Computed values

HSE predicts that the (11-20) facet of Cs2PdC2 (cesium palladium carbide) in P-3m1, No. 164 (11.5 Å film) has a calculated VBM–CBM gap of 1.63 eV.
HSE predicts that diamond cubic Si in Fd-3m has a calculated VBM–CBM gap of 1.30 eV. Measurements on it find a band gap of 1.12 eV (cubic, 298 K).